Relaxed structures from a DFT study of Ti on Sc's site in ScAl7N8 (Cm)

They can include metastable forms and reference structures, such as a clean host or a free molecule. Learned potentials proposed many of the starting structures, and made any amorphous part.

A periodic cell (Al28N32Sc3Ti, charge -2, atomic moments summing to 1.8 μB), relaxed in r2SCAN with forces of up to 0.38 eV/Å left:
64
Lattice="-5.0116 6.3218 5.4805 5.0116 6.3218 -5.4805 -5.0257 6.3218 -5.484" pbc="T T T"
Al 0.045 11.142 -8.297
N -0.611 9.526 -7.473
Al -2.49 9.498 -7.34
Al -2.452 12.649 -7.283
N -0.549 12.645 -7.225
Al -0.045 6.311 -5.464
N 1.892 6.319 -5.46
Al -4.944 9.36 -5.484
N -2.948 9.536 -5.468
Sc -0.112 9.501 -5.492
N 1.964 9.489 -5.488
Sc -5.032 12.619 -5.473
N -2.959 12.653 -5.453
Al -4.985 15.845 -5.454
N -3.021 15.778 -5.454
Ti -4.846 6.584 -5.319
Al -2.563 7.838 -4.56
N -5.604 17.337 -4.556
N -0.624 7.807 -4.488
Al 2.42 7.911 -4.531
N -5.589 10.917 -4.516
Al -2.452 11.102 -4.503
Al -2.446 14.203 -4.5
N -5.586 14.323 -4.51
N -5.809 8.061 -4.426
N -0.574 11.175 -4.437
Al -4.968 7.843 -2.782
N -3.059 4.725 -2.719
Al 0.029 4.759 -2.733
N 1.943 4.769 -2.727
N -3.044 7.942 -2.677
Al -0.01 7.886 -2.727
N 1.886 7.881 -2.688
Al -4.986 11.013 -2.745
N -3.08 11.048 -2.704
Al 0.037 11.098 -2.67
N -3.07 14.23 -2.702
Al -4.975 14.259 -2.744
N -0.629 6.316 -1.928
N -5.626 9.449 -1.928
Al -7.44 12.627 -1.857
N -5.525 12.64 -1.869
Al -2.458 3.167 -1.805
N -0.55 3.201 -1.825
Al -2.51 6.323 -1.842
Al -7.513 9.464 -1.838
Al -2.426 9.496 -1.8
N -0.518 9.481 -1.812
Al -2.485 12.635 -1.79
N -0.625 12.604 -1.845
N -7.81 12.556 -0.06
N -3.01 6.316 0.03
Sc -5.012 9.448 0.019
N -2.943 9.488 0.018
Al -4.971 6.327 0.083
Al -2.459 4.687 0.935
Al -2.443 7.923 0.946
Al -7.471 11.054 0.945
Al -2.437 11.087 0.923
N -5.585 11.124 0.993
N -5.573 7.802 1.075
N -3.058 4.731 2.746
N -3.035 7.894 2.748
Al -4.955 7.855 2.905

A periodic cell (Al28N32Sc3Ti, charge -2, atomic moments summing to 0.5 μB), relaxed in r2SCAN with forces of up to 0.29 eV/Å left:
64
Lattice="-5.0116 6.3218 5.4805 5.0116 6.3218 -5.4805 -5.0257 6.3218 -5.484" pbc="T T T"
Al 0.05 11.142 -8.29
N -0.602 9.525 -7.482
Al -2.479 9.505 -7.347
Al -2.455 12.652 -7.279
N -0.55 12.644 -7.218
Al -0.051 6.311 -5.466
N 1.885 6.315 -5.463
Al -4.919 9.325 -5.478
Sc -0.133 9.507 -5.49
N 1.952 9.487 -5.486
N -2.911 9.556 -5.481
Sc -5.034 12.607 -5.472
Al -4.983 15.845 -5.452
N -3.02 15.778 -5.451
N -2.96 12.658 -5.448
Ti -4.883 6.587 -5.337
Al -2.583 7.844 -4.58
N -5.598 17.342 -4.552
N -0.632 7.805 -4.49
Al 2.396 7.908 -4.526
N -5.582 10.898 -4.516
Al -2.442 11.109 -4.506
Al -2.445 14.206 -4.501
N -5.582 14.319 -4.514
N -5.835 8.033 -4.415
N -0.566 11.186 -4.426
Al -4.977 7.842 -2.777
N -3.057 4.723 -2.719
Al 0.03 4.761 -2.731
N 1.945 4.774 -2.729
N -3.052 7.939 -2.681
Al -0.019 7.889 -2.728
N 1.877 7.883 -2.681
Al -4.982 11.009 -2.746
N -3.073 11.054 -2.705
Al 0.045 11.1 -2.666
N -3.066 14.231 -2.702
Al -4.972 14.257 -2.747
N -0.63 6.318 -1.928
N -5.624 9.446 -1.926
Al -7.437 12.625 -1.858
N -5.525 12.637 -1.873
Al -2.455 3.167 -1.798
N -0.548 3.204 -1.823
Al -2.511 6.323 -1.846
Al -7.512 9.465 -1.834
Al -2.428 9.494 -1.806
N -0.519 9.486 -1.81
Al -2.488 12.64 -1.788
N -0.615 12.614 -1.83
N -7.835 12.547 -0.066
N -3.002 6.315 0.03
Sc -5.009 9.453 0.021
N -2.937 9.492 0.016
Al -4.961 6.328 0.087
Al -2.454 4.678 0.934
Al -2.438 7.923 0.943
Al -7.474 11.055 0.944
Al -2.436 11.091 0.925
N -5.588 11.127 0.995
N -5.57 7.805 1.076
N -3.053 4.73 2.747
N -3.029 7.895 2.746
Al -4.948 7.872 2.896

A periodic cell (Al28N32Sc3Ti, charge -2, net moment 3 μB), relaxed in HSE06:
64
Lattice="-5.0116 6.3218 5.4805 5.0116 6.3218 -5.4805 -5.0257 6.3218 -5.484" pbc="T T T"
Al 0.04 11.127 -8.285
N -0.609 9.514 -7.454
Al -2.491 9.495 -7.337
Al -2.453 12.648 -7.282
N -0.548 12.642 -7.231
Al -0.043 6.311 -5.463
N 1.896 6.319 -5.458
Al -4.95 9.367 -5.479
N -2.951 9.532 -5.464
Sc -0.101 9.5 -5.485
N 1.968 9.492 -5.487
Sc -5.032 12.623 -5.474
N -2.966 12.651 -5.451
Al -4.991 15.848 -5.451
N -3.025 15.78 -5.45
Ti -4.855 6.558 -5.336
Al -2.545 7.839 -4.56
N -0.609 7.811 -4.489
Al 2.432 7.912 -4.528
N -5.586 10.932 -4.517
Al -2.45 11.1 -4.505
Al -2.448 14.204 -4.503
N -5.584 14.317 -4.513
N -5.603 17.335 -4.543
N -5.794 8.05 -4.434
N -0.569 11.169 -4.444
Al -4.975 7.85 -2.779
N -3.062 4.724 -2.718
Al 0.029 4.758 -2.731
N 1.943 4.767 -2.723
N -3.047 7.94 -2.683
Al -0.009 7.887 -2.724
N 1.889 7.882 -2.685
Al -4.989 11.014 -2.744
N -3.081 11.049 -2.707
Al 0.033 11.104 -2.671
N -3.071 14.232 -2.704
Al -4.978 14.256 -2.744
N -0.627 6.317 -1.922
N -5.627 9.456 -1.918
Al -7.441 12.629 -1.853
N -5.527 12.639 -1.868
N -0.626 12.615 -1.853
Al -2.455 3.166 -1.805
N -0.546 3.195 -1.824
Al -2.511 6.324 -1.843
Al -7.515 9.467 -1.835
Al -2.428 9.494 -1.806
N -0.519 9.484 -1.811
Al -2.487 12.635 -1.792
N -7.822 12.559 -0.056
N -3.012 6.318 0.028
Sc -5.011 9.454 0.017
N -2.949 9.49 0.013
Al -4.974 6.328 0.078
Al -2.457 4.692 0.938
Al -2.444 7.926 0.943
Al -7.47 11.055 0.945
Al -2.436 11.084 0.927
N -5.581 11.121 0.994
N -5.573 7.811 1.057
N -3.06 4.734 2.747
N -3.037 7.894 2.745
Al -4.96 7.855 2.884

A periodic cell (Al28N32Sc3Ti, charge -2, net moment 3 μB), relaxed in DD-RSH-CAM:
64
Lattice="-5.0116 6.3218 5.4805 5.0116 6.3218 -5.4805 -5.0257 6.3218 -5.484" pbc="T T T"
Al 0.038 11.124 -8.283
N -0.611 9.512 -7.451
Al -2.492 9.494 -7.334
Al -2.452 12.647 -7.281
N -0.55 12.641 -7.231
Al -0.039 6.311 -5.46
N 1.901 6.32 -5.457
Al -4.956 9.365 -5.48
N -2.951 9.53 -5.46
Sc -0.097 9.5 -5.484
N 1.971 9.493 -5.486
Sc -5.032 12.622 -5.474
N -2.966 12.652 -5.45
Al -4.993 15.847 -5.449
N -3.025 15.781 -5.45
Ti -4.858 6.548 -5.341
Al -2.537 7.837 -4.56
N -0.605 7.81 -4.488
Al 2.439 7.914 -4.526
N -5.588 10.932 -4.516
Al -2.449 11.1 -4.505
Al -2.447 14.204 -4.502
N -5.584 14.316 -4.512
N -5.605 17.331 -4.538
N -5.792 8.049 -4.434
N -0.571 11.17 -4.444
Al -4.978 7.849 -2.781
N -3.063 4.725 -2.719
Al 0.026 4.761 -2.732
N 1.941 4.765 -2.72
N -3.048 7.941 -2.686
Al -0.008 7.887 -2.724
N 1.889 7.882 -2.685
Al -4.99 11.012 -2.745
N -3.082 11.05 -2.707
Al 0.031 11.106 -2.673
N -3.073 14.233 -2.704
Al -4.98 14.257 -2.744
N -0.629 6.318 -1.922
N -5.628 9.456 -1.918
Al -7.438 12.629 -1.852
N -5.527 12.639 -1.866
N -0.628 12.618 -1.859
Al -2.454 3.167 -1.806
N -0.548 3.196 -1.827
Al -2.513 6.325 -1.845
Al -7.516 9.468 -1.835
Al -2.427 9.494 -1.807
N -0.52 9.485 -1.812
Al -2.487 12.636 -1.793
N -7.821 12.559 -0.055
N -3.013 6.319 0.027
Sc -5.01 9.455 0.016
N -2.948 9.49 0.012
Al -4.977 6.329 0.08
Al -2.456 4.693 0.939
Al -2.442 7.927 0.944
Al -7.467 11.057 0.945
Al -2.435 11.081 0.929
N -5.581 11.123 0.993
N -5.575 7.812 1.055
N -3.061 4.735 2.748
N -3.038 7.894 2.744
Al -4.96 7.857 2.881
